[RPBE ΔSCF on r2SCAN+rVV10 geometries] bare Rh(111), surface Rh atom (bonded to 9 Rh, and to Br of the adsorbate; level with the adsorbate-free surface's top heavy atom; one of 4 alike) beside intact adsorbed TiBr4, coverage 1.01 per nm² (remark: its lab check passed, but had no case like this; partly dissociated, with a bond stretched by over 18%): core-level Rh 3d5/2 binding energy (from the Fermi level, calibrated to one measured line) = 306.84 eV, core-level Rh 3d5/2 binding-energy shift (relative to the substrate's own line) = -0.38 eV